crystal  space group  system  theory  remark  result
orthorhombic AlCa2F7  Pnma  n-type carriers  HSE06+SOC  -  thermoelectric power at 900 K and a carrier density of 1e+18 cm⁻³ -568 μV/K; thermoelectric power at 900 K and a carrier density of 1e+19 cm⁻³ -371 μV/K; thermoelectric power at 900 K and a carrier density of 1e+20 cm⁻³ -184 μV/K
tetragonal AlIn2As3  I-4m2  valence-band holes  HSE06+SOC  -  thermoelectric power at 900 K and a carrier density of 1e+18 cm⁻³ 623 μV/K; thermoelectric power at 900 K and a carrier density of 1e+19 cm⁻³ 430 μV/K; thermoelectric power at 900 K and a carrier density of 1e+20 cm⁻³ 246 μV/K; thermoelectric power at 900 K and a carrier density of 1e+21 cm⁻³ 107 μV/K
trigonal BaAs2O6  P-31m  n-type carriers  HSE06+SOC  -  thermoelectric power at 900 K and a carrier density of 1e+18 cm⁻³ -540 μV/K; thermoelectric power at 900 K and a carrier density of 1e+19 cm⁻³ -344 μV/K; thermoelectric power at 900 K and a carrier density of 1e+20 cm⁻³ -162 μV/K
tetragonal Mg2B24C  P-4n2  valence-band holes  r2SCAN+SOC  -  thermoelectric power at 900 K and a carrier density of 1e+18 cm⁻³ 745 μV/K; thermoelectric power at 900 K and a carrier density of 1e+19 cm⁻³ 547 μV/K; thermoelectric power at 900 K and a carrier density of 1e+20 cm⁻³ 349 μV/K; thermoelectric power at 900 K and a carrier density of 1e+21 cm⁻³ 158 μV/K
monoclinic SnAgF5  C2/c  valence-band holes  r2SCAN+SOC  The holes are so heavy that they may hop rather than move in bands, which the calculation assumes  thermoelectric power at 900 K and a carrier density of 1e+18 cm⁻³ 876 μV/K; thermoelectric power at 900 K and a carrier density of 1e+19 cm⁻³ 683 μV/K; thermoelectric power at 900 K and a carrier density of 1e+20 cm⁻³ 484 μV/K; thermoelectric power at 900 K and a carrier density of 1e+21 cm⁻³ 285 μV/K
Ba2MgTeO6  Fm-3m  holes  HSE06+SOC  -  thermoelectric power at 900 K and a carrier density of 1e+18 cm⁻³ 847 μV/K; thermoelectric power at 900 K and a carrier density of 1e+19 cm⁻³ 649 μV/K; thermoelectric power at 900 K and a carrier density of 1e+20 cm⁻³ 451 μV/K; thermoelectric power at 900 K and a carrier density of 1e+21 cm⁻³ 253 μV/K
Cs2Hg3Sn2S8  P-1  electrons  r2SCAN+SOC  -  thermoelectric power at 900 K and a carrier density of 1e+18 cm⁻³ -511 μV/K; thermoelectric power at 900 K and a carrier density of 1e+19 cm⁻³ -316 μV/K; thermoelectric power at 900 K and a carrier density of 1e+20 cm⁻³ -143 μV/K
Rb2SrP2O7  C2/c  holes  r2SCAN+SOC  The holes are so heavy that they may hop rather than move in bands, which the calculation assumes  thermoelectric power at 900 K and a carrier density of 1e+18 cm⁻³ 826 μV/K; thermoelectric power at 900 K and a carrier density of 1e+19 cm⁻³ 627 μV/K; thermoelectric power at 900 K and a carrier density of 1e+20 cm⁻³ 429 μV/K; thermoelectric power at 900 K and a carrier density of 1e+21 cm⁻³ 230 μV/K
rhombohedral WTa2Ba4O12  R3m  n-type carriers  HSE06+SOC  -  thermoelectric power at 900 K and a carrier density of 1e+18 cm⁻³ -710 μV/K; thermoelectric power at 900 K and a carrier density of 1e+19 cm⁻³ -512 μV/K; thermoelectric power at 900 K and a carrier density of 1e+20 cm⁻³ -317 μV/K; thermoelectric power at 900 K and a carrier density of 1e+21 cm⁻³ -154 μV/K
hexagonal Ba(ClO4)2·3H2O  P6_3/m  n-type carriers  r2SCAN+SOC  -  thermoelectric power at 900 K and a carrier density of 1e+18 cm⁻³ -560 μV/K; thermoelectric power at 900 K and a carrier density of 1e+19 cm⁻³ -364 μV/K; thermoelectric power at 900 K and a carrier density of 1e+20 cm⁻³ -179 μV/K
orthorhombic Ga2Li2GeS6  Fdd2  n-type carriers  r2SCAN+SOC  -  thermoelectric power at 900 K and a carrier density of 1e+18 cm⁻³ -720 μV/K; thermoelectric power at 900 K and a carrier density of 1e+19 cm⁻³ -522 μV/K; thermoelectric power at 900 K and a carrier density of 1e+20 cm⁻³ -324 μV/K; thermoelectric power at 900 K and a carrier density of 1e+21 cm⁻³ -127 μV/K
rhombohedral ZnMgTe2  R3m  valence-band holes  r2SCAN+SOC  -  thermoelectric power at 900 K and a carrier density of 1e+18 cm⁻³ 653 μV/K; thermoelectric power at 900 K and a carrier density of 1e+19 cm⁻³ 455 μV/K; thermoelectric power at 900 K and a carrier density of 1e+20 cm⁻³ 264 μV/K; thermoelectric power at 900 K and a carrier density of 1e+21 cm⁻³ 106 μV/K